- wurtz-stannite Cu<sub>2</sub>ZnSiS<sub>4</sub>, +1.5% uniaxial strain along [001]: GW (G0W0@r²SCAN) theoretical smallest valence-to-conduction band gap at the same k-point 2.241 eV; vs measured: unstrained Cu2ZnSiS4 (wurtz-stannite, Pmn21): smallest direct gap = 3.39 eV (single crystal, E perpendicular to c, extrapolated to 0 K, piezoreflectance)